PtTe2F (C2/m) by r²SCAN+rVV10 → highest phonon frequency 420 cm-1, highest longitudinal phonon frequency at gamma 420 cm-1, mean phonon frequency 150 cm-1, Debye temperature of the mean phonon frequency 288 K, widest phonon gap 139 cm-1, zero point energy 27.9 meV/atom
orthorhombic AgGaSeS (I212121), temperature: 300 K by r2SCAN → lattice thermal conductivity 0.60 W/(m K), isotopically pure lattice thermal conductivity 0.60 W/(m K), lattice thermal conductivity in 100 nm grains 0.56 W/(m K), lattice thermal diffusivity 0.35 mm²/s, isochoric heat capacity 1.68 MJ/(m³ K), heat capacity weighted anharmonic linewidth percent of frequency 6.0
rhombohedral Sc2Zr5O13 (R3) by r2SCAN → strongest Raman line 520 cm-1, strongest Raman line percent of area 6, strongest Raman line efficiency 42 ×10⁻⁹ per cm per sr, total Raman efficiency 710 ×10⁻⁹ per cm per sr, mean electronic permittivity 4.87
Y3Si5ON9 (Pbcm) by r2SCAN → highest polar longitudinal frequency 1198 cm-1
Cu2HgSnSe4 (Pmn21) by r²SCAN+rVV10 → rms displacement along one axis at 298 K (Cu) 0.144 Å, rms displacement along one axis at 298 K (Hg) 0.160 Å, rms displacement along one axis at 298 K (Sn) 0.110 Å, rms displacement along one axis at 298 K (Se) 0.118 Å
triclinic AgPtF6 (P-1) by r²SCAN and HSE06 → electronic permittivity 3.70, ionic permittivity 2.77, refractive index 1.92, birefringence 0.228, reflectance below the gap 0.100, electronic polarisability 12.3 Å³ per formula unit
tetragonal NaEuCu2F8 (I422) by r2SCAN → net moment 0.67 μB per atom
tetragonal Y2MoSiO8 (I-4), holes by r²SCAN with spin–orbit coupling (remark: The holes are so heavy that they may hop rather than move in bands, which the calculation assumes) → Seebeck coefficient at 600 K (doping 1e+18 per cm³) 866 μV/K, Seebeck coefficient at 600 K (doping 1e+19 per cm³) 667 μV/K, Seebeck coefficient at 600 K (doping 1e+20 per cm³) 469 μV/K, Seebeck coefficient at 600 K (doping 1e+21 per cm³) 270 μV/K
triclinic C12H26Cl2N2O2 (P-1) by r²SCAN+rVV10 (remark: without LO-TO splitting) → top optical phonon 3409 cm⁻¹
Sb2O2(SO4) (P21212) by r²SCAN+rVV10 (remark: without LO-TO splitting) → top optical phonon 1169 cm⁻¹
orthorhombic Ca2MnGaS5 (Cmc21), temperature: 600 K by r2SCAN → lattice thermal conductivity 1.3 W/(m K), isotopically pure lattice thermal conductivity 1.3 W/(m K), lattice thermal conductivity in 100 nm grains 1.2 W/(m K), lattice thermal diffusivity 0.69 mm²/s, isochoric heat capacity 1.94 MJ/(m³ K), heat capacity weighted anharmonic linewidth percent of frequency 4.7
trigonal Ba3TiSn2O9 (P-3m1) by r2SCAN → vibrational free energy (50 K) 56 meV/atom, vibrational free energy (100 K) 54 meV/atom, vibrational free energy (200 K) 43 meV/atom, vibrational free energy (298 K) 23 meV/atom, vibrational free energy (600 K) -74 meV/atom, vibrational free energy (1000 K) -260 meV/atom
trigonal Y2CF2 (P-3m1), temperature: 600 K by r2SCAN → median free path (heat carriers) 8.0 nm, median speed (heat carriers) 3.4 km/s, median lifetime (heat carriers) 2.3 ps
monoclinic YAl3N4 (Cm) by r2SCAN (remark: signs depend on the cell's orientation) → Pockels coefficient (r23) -2.45 pm/V, Pockels coefficient (r42) -1.81 pm/V, Pockels coefficient (r53) -1.18 pm/V, Pockels coefficient (r33) 1.03 pm/V, Pockels coefficient (r31) -0.74 pm/V, Pockels coefficient (r11) -0.44 pm/V
monoclinic Pd(NO3)2 (P21/c) by r²SCAN+rVV10 and r²SCAN → strongest infrared line 1190 cm-1, strongest infrared line's intensity 2820 km/mol, total infrared intensity 5882 km/mol, highest polar longitudinal frequency 1573 cm-1
orthorhombic BaThBr6 (Pmma) by r²SCAN+rVV10 → mean phonon frequency (Ba) 86 cm-1, mean phonon frequency (Th) 88 cm-1, mean phonon frequency (Br) 108 cm-1
monoclinic Ga2Se2S (Cc) by r2SCAN → elastic constant (C11) 55.5 GPa, elastic constant (C12) 15.1 GPa, elastic constant (C13) 19.4 GPa, elastic constant (C22) 47.6 GPa, elastic constant (C23) 25.9 GPa, elastic constant (C33) 101 GPa
triclinic C4H6ClLiO6 (P-1), holes by HSE06 with spin–orbit coupling (remark: The holes are so heavy that they may hop rather than move in bands, which the calculation assumes) → Seebeck coefficient at 600 K (doping 1e+18 per cm³) 847 μV/K, Seebeck coefficient at 600 K (doping 1e+19 per cm³) 649 μV/K, Seebeck coefficient at 600 K (doping 1e+20 per cm³) 450 μV/K, Seebeck coefficient at 600 K (doping 1e+21 per cm³) 250 μV/K
orthorhombic MgZnSe2 (Pnma) by HSE06 → electronic permittivity 4.35, refractive index 2.09, birefringence 0.137, reflectance below the gap 0.124, electronic polarisability 14.2 Å³ per formula unit
monoclinic Ga3AsSe3 (Cm), holes by r²SCAN with spin–orbit coupling (remark: The undoped crystal's own electrons and holes change the coefficient by 10 μV/K or more up to 10¹⁸ per cm³ at 900 K, and the second set's often at heavier doping and lower temperature too. Those values hang on the gap, and on giving electrons and holes the same relaxation time. r2SCAN usually makes a gap too narrow. HSE06 gives these bands a gap of 1.31 eV) → highest power factor over relaxation time (300 K) 15 ×10¹⁰ W/(m K² s), highest power factor over relaxation time (600 K) 26 ×10¹⁰ W/(m K² s), highest power factor over relaxation time (900 K) 32 ×10¹⁰ W/(m K² s)
tetragonal YBi(AsO4)2 (I-4m2) by r2SCAN → electron Frohlich coupling 2.54, electron polaron binding 142 meV, electron polaron mass 1.0 m_e, hole Frohlich coupling 2.95, hole polaron binding 167 meV, hole polaron mass 1.6 m_e
tetragonal CuBe2GaTe4 (I-42m) by HSE06 → electronic permittivity 8.00, refractive index 2.83, birefringence 0.004, reflectance below the gap 0.228, electronic polarisability 32.9 Å³ per formula unit
rhombohedral CoGaV3Se8 (R3m) by r2SCAN → volume 20.5 Å³ per atom
half-Heusler MgCuSb (F-43m), n-type conduction by HSE06 with spin–orbit coupling → Seebeck coefficient at 300 K (doping 1e+18 per cm³) -1 μV/K, Seebeck coefficient at 300 K (doping 1e+19 per cm³) -1 μV/K, Seebeck coefficient at 300 K (doping 1e+20 per cm³) -2 μV/K, Seebeck coefficient at 300 K (doping 1e+21 per cm³) -11 μV/K
orthorhombic Sr3TeSe2 (Immm), n-type conduction by r²SCAN with spin–orbit coupling → Seebeck coefficient at 600 K (doping 1e+18 per cm³) -578 μV/K, Seebeck coefficient at 600 K (doping 1e+19 per cm³) -381 μV/K, Seebeck coefficient at 600 K (doping 1e+20 per cm³) -192 μV/K, Seebeck coefficient at 600 K (doping 1e+21 per cm³) -58 μV/K
monoclinic TeSe3O9 (Cc) by r2SCAN → static permittivity 12.8
trigonal InGaWO6 (P-31c), temperature: 300 K by r2SCAN → lattice thermal conductivity (a) 6.7 W/(m K), lattice thermal conductivity (b) 6.7 W/(m K), lattice thermal conductivity (c) 6.0 W/(m K)
hexagonal Hf5Ga3 (P63/mcm), Ga 2p XPS peak, reference: gallium, in space group 64 by r2SCAN → binding energy from the Fermi level 1115.31 eV, binding energy shift -1.09 eV, initial state part of the shift -0.98 eV, screening part of the shift -0.11 eV
rhombohedral La8As3SeS4 (R-3m) by r2SCAN → phonon energy below which half of the resistivity at 77 K lies 13 meV
Ca2LaTaO6 (Pc) by r2SCAN → rms displacement along one axis at 298 K (Ca) 0.085 Å, rms displacement along one axis at 298 K (La) 0.080 Å, rms displacement along one axis at 298 K (Ta) 0.061 Å, rms displacement along one axis at 298 K (O) 0.094 Å
orthorhombic HgBeTe2 (Pmc21) by r²SCAN+rVV10 → highest phonon frequency 479 cm-1, highest longitudinal phonon frequency at gamma 479 cm-1, mean phonon frequency 174 cm-1, Debye temperature of the mean phonon frequency 333 K, widest phonon gap 211 cm-1, zero point energy 32.3 meV/atom
trigonal RbSc(SO4)2 (P-3m1), holes by HSE06 with spin–orbit coupling → highest power factor over relaxation time (300 K) 24 ×10¹⁰ W/(m K² s), highest power factor over relaxation time (600 K) 26 ×10¹⁰ W/(m K² s), highest power factor over relaxation time (900 K) 25 ×10¹⁰ W/(m K² s)